DFT results

cubic AuMn (Pm-3m) by DFT-PBE (remark: not the ground state) -> DOS near E_F (about ±0.2 eV) 0.521 states/eV per atom, mean Fermi velocity ⟨v_F⟩ 7.261 10⁵ m/s, spin polarisation in the vicinity of the Fermi level -37.99 %, maximum site-projected spin moment 4.283 μ_B [experimental value: AuMn (CsCl type, tetragonally distorted at room temperature, P4/mmm): ordered moment = 4.6 μB (for Mn, extrapolated to 0 K)]